Sc₅Si₁.₅Ga₁.₅ [P6₃/mcm, #193], random substitutional alloy by r2SCAN => volume 20.3 Å3/atom